Computed values

The Ti-S pair (Ti_{Al}–S_{N}) in wurtzite AlN (P6_3mc) (charge +1, spin 1/2, about Cs symmetry, nucleus: Al with 4 N at 1.86 to 1.91 Å, 3.26 Å from the atom with the most spin, mean of 2 alike) was studied in DD-PBE0 on HSE06 geometries, where its quadrupole coupling eQVzz/h of ²⁷Al equals 2.66 MHz and its net spin on the atom (in its Voronoi cell) equals 0.003 electrons.